Simulation summary

Calculations on a C atom (in a molecule with no bond to the surface; bonded to 3 H and C; one of 3 alike) of intact adsorbed tBuCOOH on β-Si3N4(0001) surface with 6.0 NH2 and 6.0 NH groups per nm² (adsorption density 0.67 nm⁻²) with r2SCAN+rVV10 yield a bond length C-H of 1.09 Å, a bond length C-C of 1.53 Å and a height above the adsorbate-free surface's top heavy atom of 2.7 Å.
Calculations on a C atom (in C2H3Cl2HfO2; bonded to 3 H and C) of the adsorbed product of the step O-HfCl3* + AcOH → O-HfCl2(OAc)* + HCl (earlier: HfCl4 binds at O-H and loses Cl as HCl) on α-cristobalite SiO2(101) with 4.9 single silanols per nm² (coverage 0.61 per nm²) with r2SCAN+rVV10 (remark: the product may have lower forms) yield a bond length C-H of 1.09 Å, a bond length C-C of 1.48 Å and a height above the adsorbate-free surface's top heavy atom of 2.2 Å.
With r2SCAN+rVV10, we obtain for a C atom (in C2H5Zn; bonded to 2 H, C and Zn) of the adsorbed product of the step O-H* + ZnEt2 → O-ZnEt* + C2H6 on Si0.5Ge0.5(100) with Si–OH and Ge–H on every dimer, alternating sides along the dimer row (adsorption density 0.82 nm⁻²) (remark: one random arrangement of the alloy; the product may have lower forms) a bond length C-H of 1.09 Å, a bond length C-C of 1.53 Å, a bond length C-Zn of 1.91 Å and a height above the adsorbate-free surface's top heavy atom of 2.0 Å.
With r2SCAN+rVV10, we obtain for a C atom (bonded to H, 2 C and Ru; one of 4 alike) of intact adsorbed Ru(EtCp)2 on bare NiSi(010), in the setting Pnma, whose b is the shortest axis (coverage 0.44 per nm²) (remark: the thin slab distorts; the surface is metastable, as it has a lower form; partly dissociated, with a bond stretched by over 18%) a bond length C-H of 1.08 Å, a shortest bond length C-C of 1.43 Å, a longest bond length C-C of 1.44 Å, a bond length C-Ru of 2.24 Å and a height above the adsorbate-free surface's top heavy atom of 2.7 Å.
With r2SCAN+rVV10, we obtain for a C atom (in C7H20NSi, which has no bond to the surface; bonded to 3 H and C; 4.3 Å above the adsorbate-free surface's top heavy atom) of reacted SiMe3(NEt2) (turned into C7H20NSi (with H from the slab, with no bond to the surface)) on hydroxylated anatase TiO2(001), with 4.7 terminal OH per nm² (coverage 0.78 per nm²) (remark: the real surface's full reconstruction is left out; other products may be lower) a bond length C-H of 1.09 Å and a bond length C-C of 1.51 Å.
Calculations on a surface C atom (bonded to H and 3 Si; level with the adsorbate-free surface's top heavy atom) beside reacted MeOH (split into CH3O (on Si) and H (on C)) on unterminated 4H-SiC(11-20) surface (adsorption density 0.93 nm⁻²) with r2SCAN+rVV10 (remark: other products may be lower) yield a bond length C-H of 1.09 Å, a shortest bond length C-Si of 1.82 Å and a longest bond length C-Si of 1.98 Å.
Calculations on a C atom (in C4H10GaO3; bonded to 3 H and C) of the adsorbed product of the step O-GaEt2* + O3 → O-GaEt(CH2CH2-OOOH)* (earlier: GaEt3 binds at O-H and loses Et as C2H6) on hydroxyl-terminated beta-Ga2O3 (010) surface carrying 5.8 OH/nm² at terminal sites and 5.8 OH/nm² at bridging sites (adsorption density 0.73 nm⁻²) with r2SCAN+rVV10 (remark: the product may have lower forms) yield a bond length C-H of 1.09 Å, a bond length C-C of 1.54 Å and a height above the adsorbate-free surface's top heavy atom of 1.6 Å.
Calculations on a C atom (bonded to 3 H and C; 2.5 Å above the adsorbate-free surface's top heavy atom) of intact adsorbed acetylacetone (enol) on hydroxylated m-HfO2(001) at a bridging OH coverage of 7.6 nm⁻² (adsorption density 0.95 nm⁻²) with r2SCAN+rVV10 (remark: at best metastable, as a reacted form is lower) yield a bond length C-H of 1.09 Å and a bond length C-C of 1.50 Å.
With r2SCAN+rVV10, we obtain for a C atom (bonded to 3 H and N; one of 8 alike) of intact adsorbed Hf(NMe2)4 on bare, unpassivated (110) GaAs (adsorption density 0.74 nm⁻²) a bond length C-H of 1.10 Å, a bond length C-N of 1.45 Å and a height above the adsorbate-free surface's top heavy atom of 2.9 Å.
With r2SCAN+rVV10, we obtain for a C atom (bonded to 2 H, O and C) of intact adsorbed SiMe3(OEt) on hydroxylated m-ZrO2(-111) at a bridging OH coverage of 4.5 nm⁻² (adsorption density 0.75 nm⁻²) (remark: a bond of the surface opens) a bond length C-H of 1.09 Å, a bond length C-O of 1.46 Å, a bond length C-C of 1.51 Å and a height above the adsorbate-free surface's top heavy atom of 1.9 Å.
With r2SCAN+rVV10, we obtain for a C atom (in C2H5S; bonded to 2 H, C and S) of reacted EtSH (split into C2H5S (on Al) and H (on O)) on bare α-Al2O3(1-102) (coverage 0.82 per nm²) (remark: other products may be lower) a bond length C-H of 1.09 Å, a bond length C-C of 1.52 Å, a bond length C-S of 1.83 Å and a height above the adsorbate-free surface's top heavy atom of 2.9 Å.
Calculations on a C atom (bonded to 3 H and C; C-C 1.53 Å; one of 3 alike) of intact adsorbed Hf(NEtMe)4 on Mo(110) surface with a 1/2 ML (2×1) oxygen overlayer in threefold sites (adsorption density 0.55 nm⁻²) with r2SCAN+rVV10 (remark: at best metastable, as a reacted form is lower) yield a bond length C-H of 1.09 Å and a height above the adsorbate-free surface's top heavy atom of 3.5 Å.